{"formula": "gas-phase reaction GeH3(nPr) → GeH3 + nPr", "xc": "PBE0-D3(BJ)", "Ge-C internuclear distance to the outgoing ligand in the undissociated reactant [Å]": 1.952, "Σ(Wiberg-Mayer bond orders) to the leaving ligand": 0.94, "relaxed force constant of the bond that breaks [N/m]": 255, "atoms-in-molecules (AIM) charge on the leaving ligand in the reactant [e]": -0.34, "electronic bond dissociation energy without fragment relaxation [kJ mol⁻¹]": 354}
{"formula": "the gas-phase reaction GeMe3(OiPr) → GeMe2(OiPr) + Me", "xc": "PBE0-D3(BJ)", "Ge-C internuclear distance to the outgoing ligand in the undissociated reactant [Å]": 1.947, "Σ(Wiberg-Mayer bond orders) to the leaving ligand": 0.88, "relaxed force constant of the bond that breaks [N/m]": 257, "atoms-in-molecules (AIM) charge on the leaving ligand in the reactant [e]": -0.39, "electronic bond dissociation energy without fragment relaxation [kJ mol⁻¹]": 374}
{"formula": "gas-phase reaction Ge(CH2SiMe3)Cl3 → GeCl3 + CH2SiMe3", "xc": "PBE0-D3(BJ)", "Ge-C internuclear distance to the outgoing ligand in the undissociated reactant [Å]": 1.913, "Σ(Wiberg-Mayer bond orders) to the leaving ligand": 0.91, "relaxed force constant of the bond that breaks [N/m]": 271, "atoms-in-molecules (AIM) charge on the leaving ligand in the reactant [e]": -0.22, "electronic bond dissociation energy without fragment relaxation [kJ mol⁻¹]": 373}
{"formula": "gas-phase reaction GeEtCl3 → GeCl3 + Et", "xc": "PBE0-D3(BJ)", "Ge-C internuclear distance to the outgoing ligand in the undissociated reactant [Å]": 1.931, "Σ(Wiberg-Mayer bond orders) to the leaving ligand": 0.88, "relaxed force constant of the bond that breaks [N/m]": 261, "atoms-in-molecules (AIM) charge on the leaving ligand in the reactant [e]": -0.21, "electronic bond dissociation energy without fragment relaxation [kJ mol⁻¹]": 347}
{"formula": "gas-phase reaction Ge(tBu)4 → Ge(tBu)3 + tBu", "xc": "PBE0-D3(BJ)", "Ge-C internuclear distance to the outgoing ligand in the undissociated reactant [Å]": 2.036, "Σ(Wiberg-Mayer bond orders) to the leaving ligand": 0.84, "relaxed force constant of the bond that breaks [N/m]": 184, "atoms-in-molecules (AIM) charge on the leaving ligand in the reactant [e]": -0.35, "electronic bond dissociation energy without fragment relaxation [kJ mol⁻¹]": 320}